DFT results

formula & space group & system & theory & result \\
\hline
Hg$_2$Li$_2$PSb & R3m, #160 & -1.5% axial strain in the [1-100] direction & HISS+SOC & energy relative to the unstrained cell 1.061 meV/atom; uniaxial stress, positive in tension -1.082 GPa \\
CdAs$_2$ (cadmium diarsenide) & I4$_1$22, #98 & -3% (110) biaxial strain & PET-OMat-S (machine-learned potential) & energy relative to the unstrained cell 12.33 meV/atom; mean in-plane stress, positive in tension -2.552 GPa \\
Ba$_2$Br$_5$ & Ibam, #72 & -1.5% (001) biaxial strain & PBEsol & energy relative to the unstrained cell 2.692 meV/atom; mean in-plane stress, positive in tension -0.951 GPa \\
BaGeAs2O8 & C2/m & +0.5% biaxial strain in the (001) plane & r2SCAN & energy relative to the unstrained cell 0.424 meV/atom; mean in-plane stress, positive in tension 0.958 GPa \\
GaNbO$_4$ (gallium niobate) & C2/m, #12 & +0.75% (001) biaxial strain & r2SCAN & energy relative to the unstrained cell 1.523 meV/atom; mean in-plane stress, positive in tension 2.624 GPa \\
beta-cristobalite silica & I-42d, #122 & +0.8% (001) biaxial strain & LDA & energy relative to the unstrained cell 0.170 meV/atom; mean in-plane stress, positive in tension 0.288 GPa \\
Al$_3$PAs$_2$ & I-4m2, #119 & -0.8% (110) biaxial strain & LDA & energy relative to the unstrained cell 1.048 meV/atom; mean in-plane stress, positive in tension -0.967 GPa \\
cuprite copper(I) oxide & - & sheared by +3% between the [110] and [001] axes & r2SCAN+D3(BJ)-ATM & energy relative to the unstrained cell 0.195 meV/atom; shear stress 0.167 GPa \\
AlGa$_2$PAs$_2$ & I-4m2, #119 & -0.8% (001) biaxial strain & LDA & energy relative to the unstrained cell 1.135 meV/atom; mean in-plane stress, positive in tension -1.028 GPa \\
Al$_3$BN$_4$ & P-43m, #215 & -0.5% (110) biaxial strain & PET-OMat-S (machine-learned potential) & energy relative to the unstrained cell 0.725 meV/atom; mean in-plane stress, positive in tension -2.579 GPa \\
cubic BaZrO3 & Pm-3m & +4.5% shear strain between [110] and [001] & r2SCAN+D3(BJ)-ATM & energy relative to the unstrained cell 8.577 meV/atom; shear stress 4.134 GPa \\
B$_5$Bi$_2$As$_2$Sb & R3m, #160 & -1% (0001) biaxial strain & r2SCAN+SOC & energy relative to the unstrained cell 2.889 meV/atom; mean in-plane stress, positive in tension -2.740 GPa \\
NbLaCa$_2$O$_6$ & R3, #146 & +2% biaxial (0001) strain at constant perpendicular cell length & PBEsol & energy relative to the unstrained cell 11.02 meV/atom; mean in-plane stress, positive in tension 5.949 GPa \\
Si2CN4 & Aea2 & -0.5% biaxial strain in the (001) plane & r2SCAN & energy relative to the unstrained cell 0.852 meV/atom; mean in-plane stress, positive in tension -2.056 GPa \\
2H-CuYO$_2$ & - & sheared by +3.6% between the [11-20] and [1-100] axes & r2SCAN & energy relative to the unstrained cell 3.797 meV/atom; shear stress 2.206 GPa \\
TlK$_2$Cl$_3$ & Immm, #71 & +0.5% (100) biaxial strain & r2SCAN & energy relative to the unstrained cell 0.165 meV/atom; mean in-plane stress, positive in tension 0.165 GPa \\